Simulation summary

* amorphous In-Ga oxide (In:Ga = 1:5), O atom (neighbours Ga at 1.84 Å (which has 4 O), Ga at 1.84 Å (4 O), In at 2.26 Å (6 O)), defect-free, quenched sample 3, 1 eV broadening, energy scale calibrated to ZnO's measured peak: r2SCAN with a full core hole (remark: not checked against measurements; a learned potential made the glass) O K-edge σ_abs at peak 1 of 2 1.27 Mb, oxygen K-edge photoabsorption cross section at peak 2 of 2 0.96 Mb
* product complex (PC) for the ligand exchange Nb(CH₃)₃Cl₂(g) + Zn(C₂H₅)₂(g) → Nb(C₂H₅)(CH₃)₂Cl₂(g) + Zn(C₂H₅)(CH₃)(g), singlet: PW6B95-D3(BJ)//ωB97X-D3(BJ) (remark: not checked against measurements) 298 K enthalpy referenced to the isolated reactants -36.8 kJ/mol
* HfO2 [Pca21], Y on Hf's site, charge 0, spin 1/2, about C1 symmetry, nucleus: Hf with 7 O at 2.05 to 2.20 Å, 3.18 Å from the atom with the most spin: r2SCAN on HSE06 geometries (remark: a lower, rearranged state exists; the defect's images may have set the spin's place; the electron may be partly the host's own; the isotropic part lacks core polarization) isotropic component of the ¹⁷⁷Hf hyperfine tensor -7.48 MHz, dipolar ¹⁷⁷Hf hyperfine coupling constant T (A∥ = a_iso + 2T) -0.23 MHz
* amorphous Ga-Zn-O with Ga:Zn = 1:1, O atom (bonded to 3 Ga and 1 Zn; to 3 Ga without the defect; 3.98 Å from the defect) at an O vacancy (charge +2; the missing O was bonded to 4 Zn; nearest metals Zn at 2.3 Å, Zn at 2.5 Å, Zn at 2.7 Å, Zn at 2.7 Å and Ga at 3.3 Å): DFT (r2SCAN) (remark: such values missed their lab check; a learned potential made the glass) ¹⁷O QCC (C_Q) 3.35 MHz, asymmetry parameter of the nuclear quadrupole interaction 0.52
* bare Ru(0001) surface, band of the umbrella of CH3 bonded to C (mixed with the antisymmetric deformation of CH3 bonded to C; 5 modes per cell) at the reacting site after the step Cu(acac)2 → Cu(acac)* + acac*, 1.0 nm² cell: r2SCAN+rVV10 (remark: not checked against measurements; the product may have lower forms) infrared intensity I⊥ (per cell, field perpendicular to the surface plane) 18 km/mol
* a-In–Ga–Zn–O with cation ratio In:Ga:Zn = 3:2:1, In atom (neighbours O at 2.01, 2.10, 2.11 and 2.21 Å; H at 1.75 Å; nearest metal In at 3.16 Å; 1.75 Å from the defect) at an O vacancy holding two H (charge 0; as two H on metals; the missing O was bonded to 3 In and 1 Ga; nearest metals In at 2.1 Å, Ga at 2.2 Å, In at 2.4 Å, In at 2.4 Å and Ga at 3.7 Å): DFT (r2SCAN) (remark: such values missed their lab check, which had only other elements; a learned potential made the glass) ¹¹⁵In NMR quadrupolar coupling parameter C_Q -175 MHz, asymmetry parameter of the nuclear quadrupole interaction 0.07
* surface reaction Rh(MeNC(Me)NMe)(CO)₂(a) → Rh(CH₃NC(CH₃)NCH₂)(CO)₂(a) + H(a) on Rh(111) with a preadsorbed B density of 23.5 nm⁻², 1.57 nm² cell, Me-amd: N,N'-dimethylacetamidinate: optB88-vdW//rev-vdW-DF2 (remark: the same calculation in rev-vdW-DF2 missed its lab check on clean surfaces' barriers; the surface itself rearranges; an adsorbed state may be short-lived; the layer has a lower arrangement that the search missed; the search may have missed a lower arrangement of the layer) energy barrier for the surface reaction from the adsorbed initial state 0.45 eV
* fluorinated w-ZnO(101̄0), 11.9 F nm⁻², surface Zn atom (bonded to 2 F and 2 O, and to Br of the adsorbate; 2.6 Å below the adsorbate-free surface's top heavy atom) beside reacted HBr (split into Br (on Zn) and H (on O)), coverage 0.75 per nm²: PBEsol ΔSCF on r2SCAN+rVV10 geometries (remark: its lab check passed, but had no case like this; the surface is metastable, as it has a lower form; its calibration, in a metal, may not carry over; other products may be lower) Zn 2p3/2 core-level binding energy (CLBE, from the surface's pre-adsorption vacuum level, aligned to one measured peak) 1028.24 eV
* chlorinated rutile TiO₂(110) surface with 2.6 terminal and 2.6 bridging Cl atoms per nm², etch step *TiCl2 + HF(g) → *TiCl2-F + H (on 1 O), where F is shared with Ti (HF splitting its H-F bond), at a site where one Ti atom starts bonded to O at 1.83, O at 1.84, O at 1.96, O at 2.01, Cl at 2.47, Cl at 2.50 Å, 1.15 nm² cell: RPBE//r2SCAN+rVV10 (remark: not checked against measurements; includes the strain of a crowded layer; sensitive to the slab's thickness) reactant adsorption energy before reaction (negative means binding) -0.24 eV
* (100) surface of β-ZrF₄ with one ZrF₄ unit added, reaction Zr(NH2)3* + F* → ZrF(NH2)3(g) at the added Zr atom (originally bonded to 6 F), 1.54 nm² cell: rev-vdW-DF2//r2SCAN+rVV10 (remark: not checked against measurements; a state may be metastable) energy required for desorption of the etch product 2.84 eV
* step MoO₂I₂* + H* → MoO₂I* + HI* on Mo(110) with a preadsorbed H coverage of 10.7 nm⁻², 1.12 nm² cell: harmonic transition-state theory on optB88-vdW//rev-vdW-DF2 (remark: the same calculation in rev-vdW-DF2 missed its lab check on clean surfaces' barriers; it may split as it lands; the path's real top is probably higher; only an estimate, as no saddle converged; may be too fast, as any rise to the separated fragments isn't counted) log10 of the forward rate constant in site⁻¹ s⁻¹ at 200 °C and unit coverages -12.4, log10 of the forward rate constant in site⁻¹ s⁻¹ at 300 °C and unit coverages -7.9, log10 of the forward rate constant in site⁻¹ s⁻¹ at 400 °C and unit coverages -4.7
* vanadium-doped TiO₂ (anatase) with titanium vacancies (Ti sites per 12 f.u.: 4 substituted, 1 empty), lowest arrangement found, stress-free, space group P1, the ideal anatase cell's axes a ≤ b: DFT-PBEsol (remark: the same calculation in r2SCAN+rVV10 missed its lab check; the cell is polar, so this may be a frozen ferroelectric's response) polar soft-mode frequency ωSM along a 67 1/cm, frequency of the b-polarised soft phonon 235 1/cm, soft-mode frequency along the c axis 338 1/cm, soft-mode dielectric strength normalised to the sum over all polar phonons (E ∥ a) 0.39, soft-mode fraction of the ionic dielectric constant along b 0.09, soft-mode share of the c-axis lattice permittivity 0.10
* amorphous In-Ga-O with In:Ga = 2:1, O atom (bonded to 2 In and 1 Ga at 1.85 to 2.12 Å), defect-free, quenched sample 4: r2SCAN with semicore states (remark: such values missed their lab check; a learned potential made the glass) ¹⁷O QCC (C_Q) 5.59 MHz
* cubic yttrium oxide, point defect Al_{Y}, charge +1, spin 1/2, on the Y site with 6 O at a mean 2.28 Å, about C1 symmetry, nucleus: Y with 6 O at 2.23 to 2.39 Å, 2.23 Å from the atom with the most spin: r2SCAN on HSE06 geometries ∫(ρ↑ − ρ↓) dV over the atom's Voronoi cell -0.014 electrons
* wurtzite GaN [P63mc], S on N's site next to a vacancy of Ga, charge 0, spin 1, about C1 symmetry, nucleus: Ga with 4 N at 1.92 to 1.95 Å, 1.94 Å from the atom with the most spin: DD-PBE0 on HSE06 geometries (remark: the isotropic part lacks core polarization) A_iso(⁶⁹Ga) -46.1 MHz, ⁶⁹Ga anisotropic hyperfine parameter b (A∥ = a + 2b) 1.59 MHz
* F-terminated α-Al₂O₃(0001) (15.3 F/nm²), reaction Al* + 3 F* + 2 N2H4(g) → Al vacancy + AlF3(N2H4)2(g) at a top Al atom (originally bonded to 3 O and 3 F), 1.37 nm² cell: rev-vdW-DF2//r2SCAN+rVV10 (remark: not checked against measurements) net reaction energy per atom removed 1.32 eV